Calculated properties

Crystal	Case	Functional	Remark	Result
amorphous In-Ga-Zn oxide (In:Ga:Zn = 3:2:1)	In atom (bonded to 5 O at 2.08 to 2.20 Å), defect-free, quenched sample 4	HSE06 on r2SCAN geometries	such values missed their lab check, which had only other elements; a learned potential made the glass	quadrupole coupling C_Q of ¹¹⁵In 164 MHz
amorphous indium-gallium oxide (2:1 In:Ga)	In atom (bonded to 6 O at 2.04 to 2.48 Å), pristine, quenched model 8	HSE06 on r2SCAN geometries	such values missed their lab check, which had only other elements; a learned potential made the glass	quadrupole coupling C_Q of ¹¹⁵In -196 MHz
amorphous indium-gallium oxide (1:2 In:Ga)	In atom (bonded to 4 O; to 5 O without the defect; 2.51 Å from the defect) at an O vacancy (charge +2; the missing O was bonded to 1 In and 2 Ga; nearest metals Ga at 2.4 Å, In at 2.5 Å, Ga at 2.5 Å, In at 3.1 Å and Ga at 3.6 Å)	DFT-r2SCAN	such values missed their lab check, which had only other elements; a learned potential made the glass; includes a lasting rearrangement of the glass	quadrupole coupling C_Q of ¹¹⁵In -361 MHz; field-gradient asymmetry η 0.12
amorphous In-Zn oxide (In:Zn = 5:1)	In atom (bonded to 5 O at 2.03 to 2.26 Å), defect-free, quenched sample 6	HSE06 on r2SCAN geometries	such values missed their lab check, which had only other elements; a learned potential made the glass	quadrupole coupling C_Q of ¹¹⁵In 159 MHz
amorphous In-Zn oxide (In:Zn = 1:1)	In atom (bonded to 5 O at 2.02 to 2.29 Å), defect-free, quenched sample 5	HSE06 on r2SCAN geometries	such values missed their lab check, which had only other elements; a learned potential made the glass	quadrupole coupling C_Q of ¹¹⁵In -320 MHz
amorphous In-Ga-Zn oxide (In:Ga:Zn = 10:1:1)	In atom (bonded to 5 O; 3.00 Å from the defect) at an O vacancy holding one H (charge -1; as H on metal; the missing O was bonded to 3 In; nearest metals In at 1.8 Å, In at 2.2 Å, In at 2.2 Å, In at 2.9 Å and In at 3.6 Å)	LAK on r2SCAN geometries	such values missed their lab check, which had only other elements; a learned potential made the glass; it may ionize in a larger cell; metals trap two of the electrons, and in HSE06 such forms are almost never as stable as charge +1	quadrupole coupling C_Q of ¹¹⁵In -94 MHz
amorphous indium-zinc oxide (1:2 In:Zn)	In atom (bonded to 5 O; 3.19 Å from the defect) at interstitial H (charge -1; as a hydroxyl; nearest metals Zn at 2.5 Å, Zn at 2.7 Å, In at 2.8 Å, Zn at 2.8 Å and In at 3.1 Å)	DFT-r2SCAN	such values missed their lab check, which had only other elements; a learned potential made the glass; it may ionize in a larger cell; metals trap two of the electrons, and in HSE06 such forms are almost never as stable as charge +1; includes a lasting rearrangement of the glass	quadrupole coupling C_Q of ¹¹⁵In 181 MHz; field-gradient asymmetry η 0.45
amorphous In-Ga-Zn oxide (In:Ga:Zn = 3:1:1)	In atom (bonded to 5 O and 1 H; to 6 O without the defect; 2.00 Å from the defect) at interstitial H (charge -1; as H on metal; nearest metals In at 1.9 Å, In at 2.0 Å, Zn at 2.7 Å, Ga at 2.9 Å and In at 3.4 Å)	LAK on r2SCAN geometries	such values missed their lab check, which had only other elements; a learned potential made the glass; usually not the lowest form at this charge	quadrupole coupling C_Q of ¹¹⁵In 184 MHz
amorphous indium-gallium oxide (3:1 In:Ga)	In atom (bonded to 5 O and 1 H; to 6 O without the defect; 2.16 Å from the defect) at an O vacancy holding two H (charge +2; as one H on metal and a hydroxyl; the missing O was bonded to 4 In; nearest metals In at 2.2 Å, In at 2.2 Å, In at 2.2 Å, In at 2.7 Å and In at 3.8 Å)	DFT-r2SCAN	such values missed their lab check, which had only other elements; a learned potential made the glass	quadrupole coupling C_Q of ¹¹⁵In -178 MHz; field-gradient asymmetry η 0.20
amorphous indium-gallium oxide (1:1 In:Ga)	In atom (bonded to 6 O; to 5 O without the defect; 3.59 Å from the defect) at an O vacancy (charge +2; the missing O was bonded to 1 In and 2 Ga; nearest metals Ga at 1.9 Å, Ga at 2.1 Å, In at 2.4 Å, In at 3.4 Å and In at 3.6 Å)	HSE06 on r2SCAN geometries	such values missed their lab check, which had only other elements; a learned potential made the glass	quadrupole coupling C_Q of ¹¹⁵In -276 MHz
a-In–Ga–Zn–O with cation ratio In:Ga:Zn = 2:3:1	In atom (bonded to 5 O; 2.94 Å from the defect) at an O vacancy with one H 6.0 Å away (charge -1; as H on metal; the missing O was bonded to 1 In and 2 Ga; the metals nearest to the vacant site are In at 2.0 Å, Zn at 2.3 Å, Ga at 2.5 Å, Ga at 3.0 Å and In at 3.1 Å)	LAK on r2SCAN geometries	such values missed their lab check, which had only other elements; a learned potential made the glass; it may ionize in a larger cell; metals trap two of the electrons, and in HSE06 such forms are almost never as stable as charge +1	quadrupole coupling C_Q of ¹¹⁵In 287 MHz
a-In–Ga–Zn–O with cation ratio In:Ga:Zn = 1:2:1	In atom (bonded to 6 O; 3.34 Å from the defect) at interstitial H (charge -1; as H on metal; nearest metals Zn at 1.6 Å, Zn at 1.8 Å, Zn at 2.9 Å, In at 3.3 Å and Ga at 3.5 Å)	HSE06 on r2SCAN geometries	such values missed their lab check, which had only other elements; a learned potential made the glass; usually not the lowest form at this charge; includes a lasting rearrangement of the glass	quadrupole coupling C_Q of ¹¹⁵In -296 MHz
a-In–Ga–Zn–O with cation ratio In:Ga:Zn = 2:1:2	In atom (bonded to 5 O; 2.73 Å from the defect) at interstitial H (charge +1; as a hydroxyl; nearest metals In at 2.5 Å, In at 2.5 Å, In at 2.7 Å, Zn at 3.0 Å and In at 3.3 Å)	DFT-r2SCAN	such values missed their lab check, which had only other elements; a learned potential made the glass	quadrupole coupling C_Q of ¹¹⁵In 195 MHz; field-gradient asymmetry η 0.83
amorphous indium-zinc oxide (2:1 In:Zn)	In atom (bonded to 4 O; 3.01 Å from the defect) at an O vacancy holding one H (charge +1; as H on metal; the missing O was bonded to 2 In and 2 Zn; nearest metals Zn at 2.2 Å, Zn at 2.3 Å, In at 2.3 Å, In at 2.6 Å and In at 3.0 Å)	LAK on r2SCAN geometries	such values missed their lab check, which had only other elements; a learned potential made the glass	quadrupole coupling C_Q of ¹¹⁵In -208 MHz
a-In–Ga–Zn–O with cation ratio In:Ga:Zn = 1:3:2	In atom (bonded to 5 O; 3.59 Å from the defect) at interstitial H (charge -1; as a hydroxyl; nearest metals Ga at 2.4 Å, Zn at 2.4 Å, In at 2.7 Å, Ga at 3.0 Å and Ga at 3.0 Å)	HSE06 on r2SCAN geometries	such values missed their lab check, which had only other elements; a learned potential made the glass; metals trap two of the electrons, and in HSE06 such forms are almost never as stable as charge +1; the sign means little, as η is near 1	quadrupole coupling C_Q of ¹¹⁵In -234 MHz
In2O3 with an amorphous structure	In atom (bonded to 5 O; to 6 O without the defect; 2.54 Å from the defect) at an O vacancy (charge 0; the missing O was bonded to 4 In; nearest metals In at 2.0 Å, In at 2.2 Å, In at 2.5 Å, In at 2.5 Å and In at 3.4 Å)	DFT-r2SCAN	such values missed their lab check, which had only other elements; a learned potential made the glass; it may ionize in a larger cell	quadrupole coupling C_Q of ¹¹⁵In -305 MHz; field-gradient asymmetry η 0.41